Simulation summary

crystal	symmetry	system	method	remark	result
HfO2	Pca21	Y on Hf's site, charge +1, spin 1, about C1 symmetry	PBEsol on HSE06 geometries	a lower, rearranged state exists; the defect's images may have set the spin's place; the electron may be partly the host's own	total hafnium spin population -0.06 electrons; total oxygen spin population 2.06 electrons; total yttrium spin population 0.00 electrons
ordered Hf0.5Zr0.5O2	No. 7	Mg–W defect pair (Mg_Hf–W_Hf), polar o-phase, alternating Hf and Zr (001) layers, charge state -2, total spin S = 1, near-C1 point symmetry	r2SCAN on HSE06 geometries	-	total hafnium spin population 0.03 electrons; total magnesium spin population 0.00 electrons; total oxygen spin population 0.42 electrons; total tungsten spin population 1.47 electrons; total zirconium spin population 0.08 electrons